DFT results

r²SCAN on HSE06 geometries predicts that S on O's site in monoclinic ZrO2 (P21/c) (charge -1, spin 1/2, on the O site with 3 Zr at a mean 2.09 Å, about C1 symmetry, nucleus: Zr with 7 O at 2.03 to 2.32 Å, 4.0 Å from the atom with the most spin) (remark: not checked against measurements; the sign means little, as η is near 1) has a ⁹¹Zr quadrupole coupling constant CQ of -27.3 MHz.